Computed values

formula  symmetry  case  theory  unit-cell edge length a [Å]  lattice parameter c [Å]  average nearest-neighbor distance at the 4-coordinate dopant site [Å]  volumetric strain based on volume per atom [%]
AgAlO2  No. 194  N_O, 1-in-16 replacement  PBEsol  2.890  12.13  1.946  0.131